First-principles data

LaNi4Si in Cmmm, neutral Si vacancy, 36-atom cell
functional: r²SCAN+SOC
density of states within about 0.4 eV of the Fermi level: 0.587 states/eV per atom

TiNb2Ru3 in P4/mmm
functional: r2SCAN
density of states within about 0.4 eV of the Fermi level: 0.870 states/eV per atom

cubic MgNi4Zn in F-43m, In on the Zn site, sublattice concentration 1/4
functional: PBEsol
density of states within about 0.4 eV of the Fermi level: 0.976 states/eV per atom

rhombohedral Hf3Cr2C2N3 in R3m, S on the N site (site 1 of 3), sublattice concentration 1/12
functional: PBEsol
density of states within about 0.4 eV of the Fermi level: 0.466 states/eV per atom
spin polarisation near the Fermi level: 37.05 %
largest spin moment on one atom: 1.843 μB

monoclinic Zr3MoRu2Si3 in Cm, neutral Zr vacancy (site 1 of 2), 27 atoms/cell
functional: HISS
density of states within about 0.4 eV of the Fermi level: 0.275 states/eV per atom

La2Pd3AuP4 in P-4m2
functional: PBEsol
density of states within about 0.4 eV of the Fermi level: 0.336 states/eV per atom

Ni5AuCu2In4 in P3m1
functional: r²SCAN+rVV10
density of states within about 0.4 eV of the Fermi level: 0.490 states/eV per atom

rhombohedral TiW in R3
functional: r²SCAN+D3(BJ)-ATM
remark: doubtful: the average over energy may be far from the value at the Fermi level itself, and can even change the other way
density of states within about 0.4 eV of the Fermi level: 0.944 states/eV per atom

Zr3IrRhAuZn3 in P3, Cd substituting for Zn, 1 in 9
functional: MGGAC
density of states within about 0.4 eV of the Fermi level: 0.591 states/eV per atom

monoclinic La4SnPTe2 in P2/m, neutral La vacancy (next to 2 P, 1 Sn and 3 Te), 32 atoms/cell
functional: HSE06
density of states within about 0.4 eV of the Fermi level: 0.184 states/eV per atom

trigonal Ni2Au3CuSn6 in P-31m
functional: AM05
density of states within about 0.4 eV of the Fermi level: 0.406 states/eV per atom

triclinic Y5Ir2 in P-1
functional: r²SCAN+SOC
density of states within about 0.4 eV of the Fermi level: 0.904 states/eV per atom

NbMnAs in P-62m, neutral Mn-on-As antisite (next to 3 Mn and 6 Nb), 27-atom cell
functional: HSE06
remark: not the ground state; doubtful: the cells may be in different spin or electronic states, so their differences needn't come from the stated change
density of states within about 0.4 eV of the Fermi level: 0.442 states/eV per atom
spin polarisation near the Fermi level: 5.20 %
net spin moment of the cell: 36.68 μB

trigonal Hf2VC3 in P-3m1, Ge on the C site (next to 3 Hf and 3 V), sublattice concentration 1/12
functional: PBEsol+SOC
density of states within about 0.4 eV of the Fermi level: 0.357 states/eV per atom

rhombohedral Ru2Ni3Cu2 in R-3m
functional: PBEsol
density of states within about 0.4 eV of the Fermi level: 1.203 states/eV per atom
spin polarisation near the Fermi level: -36.00 %
largest spin moment on one atom: 0.674 μB

FeSi2 in P4/mmm, Ta substituting for Fe, 1 in 8
functional: HSE06
density of states within about 0.4 eV of the Fermi level: 0.178 states/eV per atom

tetragonal Ba2IrGaN in P4/mmm, Ru on the Ir site, sublattice concentration 1/6
functional: vdW-DF3-opt1
density of states within about 0.4 eV of the Fermi level: 0.607 states/eV per atom

monoclinic BaSrIrGa in Cm
functional: PBEsol
density of states within about 0.4 eV of the Fermi level: 0.836 states/eV per atom
shear modulus (Hill average): 6.28 GPa
Young's modulus (Hill average): 17.29 GPa
Poisson's ratio (Hill average): 0.378
longitudinal speed of sound in a polycrystal: 2.301 km/s
transverse speed of sound in a polycrystal: 1.021 km/s

trigonal V2PdAuS4 in P-3m1
functional: PBEsol
density of states within about 0.4 eV of the Fermi level: 0.389 states/eV per atom

Sc2ZrNiCu2Al3 in Amm2
functional: r²SCAN+rVV10+SOC
density of states within about 0.4 eV of the Fermi level: 0.619 states/eV per atom

tetragonal La2Y4Sn3O2 in I4/mmm, neutral Y-on-Sn antisite defect (8-fold site), 33 atoms/cell
functional: PBEsol
remark: doubtful: the average over energy may be far from the value at the Fermi level itself, and can even change the other way
density of states within about 0.4 eV of the Fermi level: 0.760 states/eV per atom

cubic U3Pt3Sn4 in I-43d
functional: HSE06
remark: not the ground state
density of states within about 0.4 eV of the Fermi level: 0.688 states/eV per atom
spin polarisation near the Fermi level: -6.90 %
largest spin moment on one atom: 2.131 μB

hexagonal URhGa in P-62m
functional: HSE06
density of states within about 0.4 eV of the Fermi level: 0.494 states/eV per atom
spin polarisation near the Fermi level: 7.61 %
largest spin moment on one atom: 1.976 μB

trigonal Ca3ZnAl3Sn2 in P31m, neutral Al vacancy, 27 atoms/cell
functional: AM05
density of states within about 0.4 eV of the Fermi level: 0.332 states/eV per atom

trigonal PtSSe in P-3m1
functional: r²SCAN+D3(BJ)
density of states within about 0.4 eV of the Fermi level: 0.187 states/eV per atom

hexagonal Rh2Al5 in P63/mmc, Ge on the Al site (next to 6 Al and 6 Rh), sublattice concentration 1/20
functional: mBEEF
density of states within about 0.4 eV of the Fermi level: 0.218 states/eV per atom

orthorhombic Hf2Ti2N in Cmmm
functional: HSE06
density of states within about 0.4 eV of the Fermi level: 0.435 states/eV per atom

NiAs-type aluminum arsenide, B on the Al site, sublattice concentration 1/18
functional: HSE06
density of states within about 0.4 eV of the Fermi level: 0.171 states/eV per atom

tetragonal SrAg2GaSn in I4mm
functional: BEEF-vdW
density of states within about 0.4 eV of the Fermi level: 0.439 states/eV per atom

cubic Ni6Zn2C in Fm-3m
functional: WC
density of states within about 0.4 eV of the Fermi level: 0.513 states/eV per atom

tetragonal VPt6Pd in P4/mmm, neutral Pt vacancy (next to 8 Pt and 4 V), 32 atoms/cell
functional: PBEsol
density of states within about 0.4 eV of the Fermi level: 1.029 states/eV per atom

rhombohedral Sr2Pt6BSb in R-3m
functional: r²SCAN+rVV10
density of states within about 0.4 eV of the Fermi level: 0.296 states/eV per atom